DFT (r2SCAN) run on amorphous In-Ga-Zn oxide (In:Ga:Zn = 1:3:2), O atom (bonded to 1 In, 1 Ga and 1 Zn; to 2 In and 1 Zn without the defect; 2.48 Å from the defect) at interstitial H (charge -1; as H on metal; nearest metals Zn at 1.7 Å, In at 1.8 Å, Ga at 2.8 Å, In at 3.2 Å and Zn at 3.2 Å) (remark: not checked against measurements; a learned potential made the glass; the structure isn't a minimum in HSE06; usually not the lowest form at this charge; without the cell's charged background, about 0.2 eV higher per unit of positive charge; with the core hole its sign may differ) finished: initial-state O 1s binding-energy shift (relative to its element's mean in the defect-free film) = -0.98 eV, initial-state O 1s binding-energy shift (relative to the same atom without the defect) = -0.02 eV
DFT (r2SCAN) run on amorphous InGaZnO4, O atom (bonded to 1 In and 2 Ga; 2.65 Å from the defect) at an O vacancy (charge 0; the missing O was bonded to 2 In, 1 Ga and 1 Zn; nearest metals In at 1.8 Å, Zn at 1.9 Å, Ga at 2.2 Å, In at 2.7 Å and Zn at 3.2 Å) (remark: not checked against measurements; a learned potential made the glass; with the core hole its sign may differ) finished: initial-state O 1s binding-energy shift (relative to its element's mean in the defect-free film) = -0.57 eV, initial-state O 1s binding-energy shift (relative to the same atom without the defect) = -0.01 eV
DFT (r2SCAN) run on amorphous In-Zn oxide (In:Zn = 1:5), O atom (bonded to 4 Zn; 2.82 Å from the defect) at interstitial H (charge -1; as a hydroxyl; nearest metals Zn at 2.4 Å, Zn at 2.5 Å, Zn at 2.5 Å, Zn at 2.5 Å and Zn at 2.6 Å) (remark: not checked against measurements; a learned potential made the glass; it may ionize in a larger cell; metals trap two of the electrons, and in HSE06 such forms are almost never as stable as charge +1; without the cell's charged background, about 0.2 eV higher per unit of positive charge; with the core hole its sign may differ) finished: initial-state O 1s binding-energy shift (relative to its element's mean in the defect-free film) = 0.17 eV, initial-state O 1s binding-energy shift (relative to the same atom without the defect) = -0.07 eV
DFT (r2SCAN) run on amorphous In-Ga-Zn oxide (In:Ga:Zn = 5:1:6), O atom (bonded to 1 In and 3 Zn; 3.01 Å from the defect) at an O vacancy holding one H (charge -1; as H on metal; the missing O was bonded to 1 In, 1 Ga and 1 Zn; nearest metals Ga at 1.6 Å, In at 2.2 Å, Zn at 2.9 Å, In at 3.3 Å and In at 3.5 Å) (remark: not checked against measurements; a learned potential made the glass; it may ionize in a larger cell; metals trap two of the electrons, and in HSE06 such forms are almost never as stable as charge +1; without the cell's charged background, about 0.2 eV higher per unit of positive charge; with the core hole its sign may differ) finished: initial-state O 1s binding-energy shift (relative to its element's mean in the defect-free film) = 0.24 eV, initial-state O 1s binding-energy shift (relative to the same atom without the defect) = -0.09 eV
DFT (r2SCAN) run on amorphous In-Ga-Zn oxide (In:Ga:Zn = 3:1:2), O atom (bonded to 1 In, 1 Ga and 1 Zn; to 2 In, 1 Ga and 1 Zn without the defect; 3.05 Å from the defect) at an O vacancy holding one H (charge -1; as H on metal; the missing O was bonded to 1 In, 1 Ga and 2 Zn; nearest metals Zn at 1.9 Å, Ga at 1.9 Å, Zn at 2.4 Å, In at 3.2 Å and Ga at 3.4 Å) (remark: not checked against measurements; a learned potential made the glass; it may ionize in a larger cell; metals trap two of the electrons, and in HSE06 such forms are almost never as stable as charge +1; without the cell's charged background, about 0.2 eV higher per unit of positive charge; with the core hole its sign may differ) finished: initial-state O 1s binding-energy shift (relative to its element's mean in the defect-free film) = 0.10 eV, initial-state O 1s binding-energy shift (relative to the same atom without the defect) = -0.10 eV
DFT (r2SCAN) run on amorphous In-Ga-Zn oxide (In:Ga:Zn = 5:1:3), O atom (bonded to 2 In and 2 Zn; 3.66 Å from the defect) at interstitial H (charge +1; as a hydroxyl; nearest metals In at 2.5 Å, In at 2.5 Å, In at 3.0 Å, In at 3.0 Å and In at 3.0 Å) (remark: not checked against measurements; a learned potential made the glass; without the cell's charged background, about 0.2 eV higher per unit of positive charge; with the core hole its sign may differ) finished: initial-state O 1s binding-energy shift (relative to its element's mean in the defect-free film) = 0.00 eV, initial-state O 1s binding-energy shift (relative to the same atom without the defect) = -0.07 eV
DFT (r2SCAN) run on amorphous 2:1:3 indium-gallium-zinc oxide, O atom (bonded to 2 In and 2 Zn; 3.36 Å from the defect) at an O vacancy holding one H (charge -1; as H on metal; the missing O was bonded to 2 In and 2 Zn; nearest metals Zn at 1.9 Å, In at 1.9 Å, Zn at 2.3 Å, In at 2.6 Å and Zn at 3.7 Å) (remark: not checked against measurements; a learned potential made the glass; it may ionize in a larger cell; metals trap two of the electrons, and in HSE06 such forms are almost never as stable as charge +1; without the cell's charged background, about 0.2 eV higher per unit of positive charge; with the core hole its sign may differ) finished: initial-state O 1s binding-energy shift (relative to its element's mean in the defect-free film) = -0.57 eV, initial-state O 1s binding-energy shift (relative to the same atom without the defect) = -0.09 eV
DFT (r2SCAN) run on amorphous 4:2:3 indium-gallium-zinc oxide, O atom (bonded to 2 In and 1 Ga; 2.82 Å from the defect) at an O vacancy (charge 0; the missing O was bonded to 3 In; nearest metals In at 1.6 Å, In at 2.0 Å, In at 2.2 Å, Ga at 3.0 Å and Zn at 3.2 Å) (remark: not checked against measurements; a learned potential made the glass; with the core hole its sign may differ) finished: initial-state O 1s binding-energy shift (relative to its element's mean in the defect-free film) = -0.25 eV, initial-state O 1s binding-energy shift (relative to the same atom without the defect) = 0.12 eV